{"formula": "Rh", "sg": "Fm3̄m", "case": "C-F pair (interstitial C and F off-centre on a vacant Rh site), 108-site supercell, C–F distance 2.52 Å, no shared host neighbors, C coordinated by 5 Rh and F by 4 Rh", "xc": "r2SCAN", "remark": "not checked against measurements; may include binding to the vacancy beside F", "E_b (positive if bound) [eV]": 0.438}
{"formula": "individual K atom on a free-standing 1H-MoSe₂ membrane with a defect cut from its upper face by removing one Mo and three Se atoms bonded to it", "xc": "RPBE on r2SCAN+rVV10 geometries", "remark": "the same calculation in r2SCAN+rVV10 missed its lab check", "adsorption energy at the most stable site, relative to the isolated atom (positive = bound) [eV]": 2.10, "E_TS (through-sheet penetration, free atom = 0) [eV]": 0.52, "relative energy of the deepest site (zero: adatom on pristine sheet) [eV]": -1.23, "energy at the top of the pass-through path measured from the adatom state on the pristine monolayer [eV]": 1.39}
{"formula": "Ir", "sg": "Fm3̄m", "case": "C-F pair (interstitial C and F off-centre on a vacant Ir site), 108-site supercell, C–F distance 1.33 Å, 3 shared host neighbors, C coordinated by 3 Ir and F by 12 Ir", "xc": "r2SCAN", "remark": "not checked against measurements; may include binding to the vacancy beside F; the interaction reaches far, so further shells and periodic images may matter", "E_b (positive if bound) [eV]": 1.272}
{"formula": "single Ta atom on freestanding 1H-NbS₂ monolayer with one S vacancy in the top S layer", "xc": "RPBE on rev-vdW-DF2 geometries", "remark": "the same calculation in r2SCAN+rVV10 missed its lab check; at its deepest site the atom has taken the place of one Nb, which it pushed off", "adsorption energy at the most stable site, relative to the isolated atom (positive = bound) [eV]": 6.54, "relative energy of the deepest site (zero: adatom on pristine sheet) [eV]": 0.44}
{"formula": "Ru", "sg": "P6₃/mmc", "case": "O-S pair (interstitial O and S on Ru's site), supercell of 96 sites, d_pair = 2.11 Å, no host neighbors in common, CN(O–Ru) = 3", "xc": "RPBE on rescaled r2SCAN geometries", "remark": "not checked against measurements; the interaction reaches far, so further shells and periodic images may matter", "E_b (positive if bound) [eV]": 1.217}
{"formula": "Mo", "sg": "Im3̄m", "case": "Mn-H pair (Mn on Mo's site and interstitial H), supercell of 108 sites, pair distance 1.75 Å, 2 shared host neighbours, H with 3 neighbouring Mo", "xc": "RPBE on rescaled r2SCAN geometries", "remark": "not checked against measurements; the functionals find different magnetic states", "E_b (positive if bound) [eV]": 0.264}
{"formula": "NiAl", "sg": "Pm-3m", "case": "Ru-O pair (Ru on Ni's site and O off-centre on a vacant Ni site), CsCl type structure, 108-site supercell, 4.04 Å apart, on lattice sites 2.86 Å apart, sharing no host neighbours, O beside 4 Al and 1 Ni", "xc": "PBEsol on rescaled r2SCAN geometries", "remark": "not checked against measurements; may include binding to the vacancy beside O", "E_b (positive if bound) [eV]": -0.014}
{"formula": "lone niobium adatom on suspended monolayer 1H-MoTe₂ with a molybdenum monovacancy", "xc": "r2SCAN+rVV10", "remark": "this method missed its lab check", "adsorption energy at the most stable site, relative to the isolated atom (positive = bound) [eV]": 11.14, "E_TS (through-sheet penetration, free atom = 0) [eV]": -3.98, "ΔE at the most stable site vs. bulk Nb [eV]": -4.38, "energy relative to bulk Nb at the transition state for passing through [eV]": 2.78, "relative energy of the deepest site (zero: adatom on pristine sheet) [eV]": -8.98, "energy at the top of the pass-through path measured from the adatom state on the pristine monolayer [eV]": -1.82}
{"formula": "single Sr atom on freestanding 1H-NbS₂ monolayer with one S vacancy in the top S layer", "xc": "RPBE on rev-vdW-DF2 geometries", "remark": "the same calculation in r2SCAN+rVV10 missed its lab check; a site away from the opening is lower", "adsorption energy at the most stable site, relative to the isolated atom (positive = bound) [eV]": 3.79, "relative energy of the deepest site (zero: adatom on pristine sheet) [eV]": 0.68}
{"formula": "one Si atom on free-standing pristine graphene", "xc": "r2SCAN+rVV10", "remark": "barely checked against measurements", "adsorption energy at the most favorable site (isolated-atom reference, positive if exothermic) [eV]": 0.57}
{"formula": "one Sr atom on free-standing monolayer 1T-TiS2 with one S vacancy in the upper face", "xc": "RPBE on r2SCAN+rVV10 geometries", "remark": "the same calculation in r2SCAN+rVV10 missed its lab check", "adsorption energy at the most stable site, relative to the isolated atom (positive = bound) [eV]": 3.77, "E_TS (through-sheet penetration, free atom = 0) [eV]": -0.60, "relative energy of the deepest site (zero: adatom on pristine sheet) [eV]": 0.27, "energy at the top of the pass-through path measured from the adatom state on the pristine monolayer [eV]": 3.43}
{"formula": "one Ca atom on free-standing pristine monolayer 1T-SnS2", "xc": "r2SCAN+rVV10", "remark": "this method missed its lab check; a lower state that displaces an atom of the sheet isn't counted", "adsorption energy at the most stable site, relative to the isolated atom (positive = bound) [eV]": 4.11, "ΔE at the most stable site vs. bulk Ca [eV]": -1.87}
{"formula": "Sc single atom + 2 V_Se2 (adjacent columns) in free-standing 1H-WSe₂ monolayer", "xc": "r2SCAN+rVV10", "remark": "this method missed its lab check", "adsorption energy at the most stable site, relative to the isolated atom (positive = bound) [eV]": 5.39, "E_TS (through-sheet penetration, free atom = 0) [eV]": -4.28, "ΔE at the most stable site vs. bulk Sc [eV]": -1.19, "energy relative to bulk Sc at the transition state for passing through [eV]": -0.08, "relative energy of the deepest site (zero: adatom on pristine sheet) [eV]": -3.81, "energy at the top of the pass-through path measured from the adatom state on the pristine monolayer [eV]": -2.70}
{"formula": "Nb", "sg": "Im3̄m", "case": "H-N pair (interstitial H and interstitial N), separated by 4.08 Å, 1 host atom adjacent to both, 4 Nb around H, 6 Nb around N, 108-site supercell", "xc": "r2SCAN", "remark": "not checked against measurements; the interaction reaches far, so further shells and periodic images may matter", "E_b (positive if bound) [eV]": 0.076}
{"formula": "NiSi", "sg": "Pnma", "case": "Ge-C pair (Ge on Si's site and C off-centre on a vacant Ni site), MnP prototype, 96-site cell, d_pair = 3.04 Å, d_sites = 2.39 Å, no host atom neighboring both defects, C adjacent to 4 Si + 1 Ni", "xc": "PBEsol on rescaled r2SCAN geometries", "remark": "not checked against measurements; may include binding to the vacancy beside C", "E_b (positive if bound) [eV]": 0.154}
{"formula": "Cu", "sg": "Fm-3m", "case": "Rh-H pair (Rh on Cu's site and interstitial H), 108-site supercell, 1.73 Å apart, sharing 4 host neighbours, H beside 5 Cu", "xc": "RPBE on rescaled r2SCAN geometries", "remark": "not checked against measurements", "E_b (positive if bound) [eV]": 0.251}
{"formula": "Al", "sg": "Fm-3m", "case": "Cu-Ti pair (Cu on Al's site and Ti on Al's site), 108-site supercell, 4.03 Å apart, on lattice sites 3.99 Å apart, sharing 4 host neighbours", "xc": "RPBE on rescaled r2SCAN geometries", "remark": "the same calculation in r2SCAN missed its lab check on indium's pairs in Cu and Ag; may not be converged with the k-mesh", "E_b (positive if bound) [eV]": 0.009}
{"formula": "isolated Hf atom on defective free-standing ML 1T-HfSe₂ (one V_Se, upper Se sublayer)", "xc": "r2SCAN+rVV10", "remark": "this method missed its lab check; a site away from the opening is lower", "adsorption energy at the most stable site, relative to the isolated atom (positive = bound) [eV]": 4.89, "ΔE at the most stable site vs. bulk Hf [eV]": 1.80, "relative energy of the deepest site (zero: adatom on pristine sheet) [eV]": -0.38}